Computed values

* triclinic C24H30Dy2O18P6 in P-1, #2: r2SCAN+rVV10 Pugh ratio (K/G) 2.04, longitudinal wave velocity 3.69 km s⁻¹, transverse wave speed c_T 2.01 km s⁻¹, Debye sound velocity v_D 2.24 km s⁻¹, θ_D 307 K, minimum phonon thermal conductivity 0.91 W/(m·K)
* monoclinic CaB6O10 (calcium hexaborate) in P2_1/c, #14: r²SCAN Pugh ratio (K/G) 1.75, longitudinal wave velocity 6.97 km s⁻¹, transverse wave speed c_T 3.97 km s⁻¹, Debye sound velocity v_D 4.41 km s⁻¹, θ_D 605 K, minimum phonon thermal conductivity 1.8 W/(m·K)
* Ta2Nb5W5 in C2/m: r²SCAN (remark: metallic, and in good metals electrons carry most of the heat) Pugh ratio (K/G) 3.50, longitudinal wave velocity 4.73 km s⁻¹, transverse wave speed c_T 2.15 km s⁻¹, Debye sound velocity v_D 2.43 km s⁻¹, θ_D 281 K, minimum phonon thermal conductivity 0.76 W/(m·K)
* tetragonal GaPt4Sr2Ge3 in P-4m2, #115: r²SCAN (remark: metallic, and in good metals electrons carry most of the heat) Pugh ratio (K/G) 4.54, longitudinal wave velocity 3.69 km s⁻¹, transverse wave speed c_T 1.52 km s⁻¹, Debye sound velocity v_D 1.72 km s⁻¹, θ_D 190 K, minimum phonon thermal conductivity 0.51 W/(m·K)